LiAu2 in No. 164, +3.6% biaxial strain in the (0001) plane, other dimensions held; rSCAN; D(E) averaged from about 0.2 eV below to about 0.2 eV above EF: 0.245 states/eV per atom; ⟨vF⟩: 12.23 10⁵ m/s
NbMoS4, sheet, +2% uniaxial strain in its plane, at right angles to a shortest lattice vector; DFT-LDA; D(E) averaged from about 0.2 eV below to about 0.2 eV above EF: 0.482 states/eV per atom
MnAl in No. 221, +3% shear strain between [110] and [001]; DFT-LDA; D(E) averaged from about 0.2 eV below to about 0.2 eV above EF: 1.052 states/eV per atom; ⟨vF⟩: 2.722 10⁵ m/s; spin polarisation of the electronic states near the Fermi level: -81.25 %; maximum atom-resolved spin moment: 1.691 μ_B; strain energy per atom: 4.238 meV per atom; τ: 3.809 GPa; vs expt.: unstrained MnAl (τ, P4/mmm): ordered moment 1.94 μB (for Mn)
HfMoN2 in No. 187, at 3 GPa; LAK; D(E) averaged from about 0.2 eV below to about 0.2 eV above EF: 0.218 states/eV per atom; ⟨vF⟩: 2.070 10⁵ m/s
Ni6GaAl in No. 123; GGA-PBEsol; D(E) averaged from about 0.2 eV below to about 0.2 eV above EF: 0.911 states/eV per atom; spin polarisation of the electronic states near the Fermi level: -40.42 %; maximum atom-resolved spin moment: 0.249 μ_B
Pt4Au3 in No. 160, +3% uniaxial strain along [0001], other dimensions held; DFT-LDA; D(E) averaged from about 0.2 eV below to about 0.2 eV above EF: 0.923 states/eV per atom; σ_uniaxial (tensile > 0): 8.462 GPa
SrMnS3 in No. 186; DFT-LDA (remark: doubtful); D(E) averaged from about 0.2 eV below to about 0.2 eV above EF: 0.230 states/eV per atom; spin polarisation of the electronic states near the Fermi level: -19.33 %
Ge3C in No. 12, +2% biaxial strain in the (010) plane, other dimensions held; GGA-PBE; D(E) averaged from about 0.2 eV below to about 0.2 eV above EF: 0.092 states/eV per atom; strain energy per atom: 9.104 meV per atom; avg. in-plane stress (+ = tension): 3.927 GPa
cubic ScN; DFT-LDA; D(E) averaged from about 0.2 eV below to about 0.2 eV above EF: 0.028 states/eV per atom
GeSiCSn in Cm; GGA-PBEsol; D(E) averaged from about 0.2 eV below to about 0.2 eV above EF: 0.312 states/eV per atom
NaAuZnO2 in I4mm, at 7.5 GPa; LAK; D(E) averaged from about 0.2 eV below to about 0.2 eV above EF: 0.131 states/eV per atom
AgCuIn2 in No. 25, at 4 GPa; WC; D(E) averaged from about 0.2 eV below to about 0.2 eV above EF: 0.283 states/eV per atom; ⟨vF⟩: 9.431 10⁵ m/s
Cu5Ta3 in No. 187; GGA-PBEsol; D(E) averaged from about 0.2 eV below to about 0.2 eV above EF: 0.979 states/eV per atom
LiAu in Pm-3m, on the lattice of LiHg; r2SCAN+D3(BJ); D(E) averaged from about 0.2 eV below to about 0.2 eV above EF: 0.210 states/eV per atom; ⟨vF⟩: 11.69 10⁵ m/s; elastic constant C11: 17.72 GPa; elastic constant C12: 25.74 GPa; elastic constant C44: 26.72 GPa
TaInS2 in No. 187, +1% uniaxial strain along [1-100]; GGA-PBEsol; D(E) averaged from about 0.2 eV below to about 0.2 eV above EF: 0.314 states/eV per atom; ⟨vF⟩: 5.027 10⁵ m/s; strain energy per atom: 0.792 meV per atom; σ_uniaxial (tensile > 0): 1.445 GPa
Hf2W in No. 65, +2.4% uniaxial strain along [010], other dimensions held; GGA-PBEsol; D(E) averaged from about 0.2 eV below to about 0.2 eV above EF: 1.376 states/eV per atom; σ_uniaxial (tensile > 0): 5.261 GPa
EuMnCoAs2 in No. 119, +2.4% uniaxial strain along [110]; GGA-PBEsol (remark: doubtful); D(E) averaged from about 0.2 eV below to about 0.2 eV above EF: 0.859 states/eV per atom; spin polarisation of the electronic states near the Fermi level: 38.64 %
SiC in No. 156; GGA-PBEsol; D(E) averaged from about 0.2 eV below to about 0.2 eV above EF: 0.316 states/eV per atom
Hf2VTiN4 in Cmmm, on the lattice of Hf2ZrTiN4; GGA-PBE (remark: doubtful); D(E) averaged from about 0.2 eV below to about 0.2 eV above EF: 0.422 states/eV per atom; spin polarisation of the electronic states near the Fermi level: -8.00 %; maximum atom-resolved spin moment: 1.685 μ_B
TiS2 in No. 164, +3% biaxial strain in the (0001) plane, other dimensions held; GGA-PBEsol (remark: doubtful); D(E) averaged from about 0.2 eV below to about 0.2 eV above EF: 0.149 states/eV per atom
cubic Laves phase CaRh2, at 2.5 GPa; WC; D(E) averaged from about 0.2 eV below to about 0.2 eV above EF: 1.047 states/eV per atom
ReRu in No. 156, +3% biaxial strain in the (0001) plane; r²SCAN; D(E) averaged from about 0.2 eV below to about 0.2 eV above EF: 0.709 states/eV per atom
LiHgB2C2 in No. 164; PBE+D4; D(E) averaged from about 0.2 eV below to about 0.2 eV above EF: 0.236 states/eV per atom
PdNiGaAl in No. 99; GGA-PBEsol; D(E) averaged from about 0.2 eV below to about 0.2 eV above EF: 0.367 states/eV per atom; ⟨vF⟩: 7.981 10⁵ m/s
ZrTa in Pm-3m; GGA-PBEsol; D(E) averaged from about 0.2 eV below to about 0.2 eV above EF: 1.863 states/eV per atom; ⟨vF⟩: 4.366 10⁵ m/s; ΔE relative to P-3m1: -50.53 meV per atom
HfMo3N4 in P-3m1; GGA-PBEsol; D(E) averaged from about 0.2 eV below to about 0.2 eV above EF: 0.362 states/eV per atom
PtNiSi2 in No. 31; revPBE; D(E) averaged from about 0.2 eV below to about 0.2 eV above EF: 0.298 states/eV per atom
LaRu3Si2 in No. 191; GGA-PBEsol; D(E) averaged from about 0.2 eV below to about 0.2 eV above EF: 0.918 states/eV per atom
YCuOTe in No. 156; LAK; D(E) averaged from about 0.2 eV below to about 0.2 eV above EF: 0.146 states/eV per atom
TiSe in No. 194; GGA-PBEsol; D(E) averaged from about 0.2 eV below to about 0.2 eV above EF: 0.568 states/eV per atom
Pt2Si in No. 139, at 5 GPa; r²SCAN; D(E) averaged from about 0.2 eV below to about 0.2 eV above EF: 0.236 states/eV per atom; ⟨vF⟩: 11.03 10⁵ m/s
Ti2SiGe in No. 47, +1.5% shear strain between [010] and [001]; r²SCAN; D(E) averaged from about 0.2 eV below to about 0.2 eV above EF: 0.533 states/eV per atom; strain energy per atom: -0.218 meV per atom; τ: -0.271 GPa